First-principles data

At the ωB97M-V/C-PCM//B3LYP-D4 level, the aqueous Hf(OH)3-OHf(OH)3 + H3PO4 reaction (Hf–O cleavage, HfO2 cluster model) (6 additional explicit water molecules, 1 M etchant, pathway in which the metal first binds the incoming group) (remark: this method missed its lab check; no saddle was found, so a constrained structure stands in for it; includes the metal's uptake of water; the metal may hold too few waters; forms with a further bridge, which can be much lower, were left out) shows a G(TS2) − G(separated reactants) for the Hf–O bond-breaking step at 25 °C of -150.2 kJ mol⁻¹.
According to LC-ωPBE-D3(BJ)/SMD//B3LYP-D4, the reaction SiH2(SiH3)-SiH3 + F⁻ (Si-Si cleavage, aqueous, Si cluster model) (plus 2 explicit H2O, etchant conc. 1 M, proceeding associatively) (remark: this method missed its lab check; no saddle was found, so a constrained structure stands in for it) has a free energy of the second transition state (Si–Si bond breaking) with respect to the isolated reactants at 25 °C of 106.6 kJ mol⁻¹.
According to ωB97M-V/SMD//B3LYP-D4, HF2⁻ attack on a ZrF3-OZr(OH)3 cluster representing ZrO2 with Zr–O bond rupture in aqueous medium (3 additional explicit water molecules, 1 M etchant, pathway in which the metal first binds the incoming group) (remark: this method missed its lab check; includes the metal's uptake of water; the metal may hold too few waters; forms with a further bridge, which can be much lower, were left out) has a Gibbs energy of TS II relative to the separated reactants, Zr–F bond formation and Zr–O bond cleavage, 25 °C of -107.9 kJ mol⁻¹.
At the LC-ωPBE-D3(BJ)/SMD//B3LYP-D4 level, cleavage of the Si-O bond at Si(CH3)2-O by the HF2⁻ anion in water, low-κ organosilicate ring model Si(CH3)2O(SiH2O) (plus 3 explicit H2O, etchant conc. 1 M, proceeding associatively) (remark: this method missed its lab check; no saddle was found, so a constrained structure stands in for it) shows a G(TS2) − G(separated reactants) for the Si–O bond-breaking step at 25 °C of 18.0 kJ mol⁻¹.
According to LC-ωPBE-D3(BJ)/SMD//B3LYP-D4, H2O2-mediated cleavage of the Ge–N bond in aqueous solution (O–O bond preserved, oxidised germanium nitride surface modelled as a GeF3-NHGe(OH)3 cluster) (plus 3 explicit H2O, etchant conc. 1 M, proceeding associatively) (remark: this method missed its lab check; in ωB97M-V/SMD it lies below a neighboring minimum, so is no barrier from that side) has a Gibbs free energy of the second transition state (H transfer) relative to the separated reactants at 25 °C of 0.9 kJ mol⁻¹ and a ΔG(TS5) vs. separated reactants (H transfer, 25 °C) of -40.8 kJ mol⁻¹.
At the ωB97M-V/SMD//B3LYP-D4 level, Si–Si bond scission by aqueous OH⁻ in Si(OH)3-Si(SiH3)(GeH3)2 (SiGe cluster model) (plus 3 explicit H2O, etchant conc. 1 M, proceeding associatively) (remark: this method missed its lab check; in ωB97M-V/SMD it lies below a neighboring minimum, so is no barrier from that side) shows a free energy of the second transition state (Si–Si bond breaking) with respect to the isolated reactants at 25 °C of 1.8 kJ mol⁻¹.
At the ωB97M-V/SMD//B3LYP-D4 level, the aqueous cleavage of the Si-N bond of Si(SiH3)3-NHSiH3 (a cluster model of silicon-rich nitride) by HF (3 further explicit waters, etchant at 1 mol/L, associative path) (remark: this method missed its lab check; no saddle was found, so a constrained structure stands in for it) shows a G(TS2) − G(separated reactants) for the Si–N bond-breaking step at 25 °C of 3.2 kJ mol⁻¹.
At the ωB97M-V/C-PCM//B3LYP-D4 level, the aqueous cleavage of the Si-C bond of SiH-CH2 at a corner of the cage Si4(CH2)6, whose other corners bear H (a cluster model of SiC) by acid hydrolysis with H3O⁺ (3 additional explicit water molecules, 1 M etchant, dissociative pathway) (remark: this method missed its lab check; in ωB97M-V/SMD it lies below a neighboring minimum, so is no barrier from that side; probably too high, as the hydronium must stay beside the bond) shows a Gibbs energy of the second transition state relative to the separated reactants (Si-C breaks, 25 °C) of 161.7 kJ/mol.
According to ωB97M-V/SMD//B3LYP-D4, the wet-etch step in which aqueous HF2⁻ and NH4⁺ together break the Si-O bond of the SiO2 model Si(OSiH3)(OH)F-OSiH3 (1 M pre-complexed etchant, +3 explicit H2O, associative route) (remark: this method missed its lab check; in ωB97M-V/SMD it lies below a neighboring minimum, so is no barrier from that side; the vibrations don't confirm a saddle) has a Gibbs free energy of the second transition state (H transfer) relative to the separated reactants at 25 °C of 28.4 kJ mol⁻¹.
According to r²SCAN-D4/SMD//B3LYP-D4, the aqueous cleavage of the Sn-O bond of SnF3-OSn(OH)3 (a cluster model of SnO2) by F⁻ (3 further explicit waters, etchant at 1 mol/L, a path on which the metal first binds the new group) (remark: this method missed its lab check; no saddle was found, so a constrained structure stands in for it; includes the metal's uptake of water; the metal may hold too few waters; forms with a further bridge, which can be much lower, were left out) has a G(TS2) − G(separated reactants) for the Sn–O bond-breaking step at 25 °C of -134.1 kJ mol⁻¹.
At the LC-ωPBE-D3(BJ)/SMD//B3LYP-D4 level, HF-induced Ti–O bond scission in TiF3-OSi(OH)3 (a cluster representing titanium silicate) in water (3 additional explicit water molecules, 1 M etchant, pathway in which the metal first binds the incoming group) (remark: this method missed its lab check; in ωB97M-V/SMD it lies below a neighboring minimum, so is no barrier from that side; includes the metal's uptake of water; the metal may hold too few waters; forms with a further bridge, which can be much lower, were left out) shows a Gibbs free energy of the second transition state (H transfer) relative to the separated reactants at 25 °C of -33.7 kJ mol⁻¹.
At the ωB97M-V/C-PCM//B3LYP-D4 level, the aqueous cleavage of the Ga-O bond of Ga(OH)2(H2O)-OGa(OH)2(H2O) (a cluster model of Ga2O3) by oxalic acid (3 further explicit waters, etchant at 1 mol/L, a path on which the metal first binds the new group) (remark: this method missed its lab check; no saddle was found, so a constrained structure stands in for it; includes the metal's uptake of water; the metal may hold too few waters; forms with a further bridge, which can be much lower, were left out) shows a G_rel(TS2) at 25 °C (Ga–O bond making, isolated reactants = 0) of -37.3 kJ mol⁻¹.